| crystal | space group | system | functional | remark | result |
|---|---|---|---|---|---|
| NbMo | Cmmm | - | PBE | - | electronic density of states near the Fermi level (within about 0.4 eV) 0.696 states/eV per atom |
| CuPt-ordered InAlP2 | R3m | neutral P vacancy (next to 3 Al and 1 In), 28-atom cell, from the pure elements | PBE | - | E_f 3.75 eV |
| 3C-silver (1 1 1) | - | 18.7 Å thin film | r²SCAN | - | electronic density of states near the Fermi level (within about 0.2 eV) 0.262 states/eV per atom |
| tetragonal tin monophosphide | - | - | PBEsol | - | electronic density of states near the Fermi level (within about 0.2 eV) 0.250 states/eV per atom; mean carrier speed at the Fermi energy 13.57 10⁵ m/s |
| LiC (lithium carbide) | Immm, no. 71 | (0 1 0) face, 12.0 Å thin film | PBE | - | calculated minimum direct energy gap 2.803 eV |
| GdFe2Ge2 (gadolinium iron germanide) | I4/mmm, no. 139 | - | PBEsol | - | electronic density of states near the Fermi level (within about 0.2 eV) 0.996 states/eV per atom; electron spin polarization in an energy window around EF 33.10 %; max. atomic spin moment ms 6.815 Bohr magnetons |
| wurtzite zinc oxide (10-10) | - | 14.0 Å thin film | PW91 | doubtful: it includes the strain energy of another functional's geometry | γ_surf 0.94 J/m² |
| P2-type sodium cobalt oxide | - | neutral sodium monovacancy, pure-element reservoirs, 32-atom supercell | PBEsol | - | E_f 1.58 eV |
| GeSb2Se2Te2 | - | neutral tellurium antisite on the selenium site (3-fold site) in a sheet, 28-atom simulation cell | RPBE | doubtful | EA 5.07 eV |
| InAl2BP4 | P3m1, no. 156 | neutral aluminum monovacancy (site 2 of 2), pure-element reservoirs, 32-atom supercell | r²SCAN | - | E_f 4.25 eV |
| W2S3Se | Pm, no. 6 | 2D slab, thickness 1 layer | MACE-MPA-0+D3(BJ) (machine-learned potential) | - | cleavage energy Ecl 0.54 J/m² |
| TaNb2C3 | P-3m1 | (10-10) surface, 5.5 Å film | PBE | - | electronic density of states near the Fermi level (within about 0.2 eV) 0.364 states/eV per atom |
| half-Heusler ScNiSb | F-43m | (110) surface, 4.3 Å film | PBE | doubtful: it includes the strain energy of another functional's geometry | γ_surf 1.27 J/m² |
| Ni-In-Bi compound Ni3InBi | P-6m2, no. 187 | gallium dopant on an indium site, 1/6 substitution | TPSS | - | electronic density of states near the Fermi level (within about 0.4 eV) 0.677 states/eV per atom |
| Ni2GeSi (0 1 0) | Pmc2_1, no. 26 | 5.6 Å thin film | r²SCAN+rVV10 | doubtful: it includes the strain energy of another functional's geometry | γ_surf 2.38 J/m² |
| boron nitride | - | oxygen dopant on a nitrogen site in a sheet, 1/16 substitution | r²SCAN | - | cell parameter a 2.501 Å; thickness d from the bottommost to the topmost atom 0.000 Å; mean distance between the dopant and its 3 nearest neighbours 1.495 Å; relative change in area per atom 0.106 % |